Computed values

We ran PBEsol ΔSCF on r²SCAN+rVV10 geometries on a surface Ru atom (bonded to 6 Al and 4 Ru, and to C of the adsorbate; 0.1 Å above the adsorbate-free surface's top heavy atom; one of 2 alike) beside reacted InMe3 (split into CH3In (on Al and Ru) and 2 × CH3 (on Al and Ru)) on clean (110)-oriented RuAl surface (θ = 1.00 nm⁻²) (remark: its lab check passed, but had no case like this; other products may be lower) and found that its ΔBE(Ru 3d5/2) vs. the substrate peak is 0.12 eV.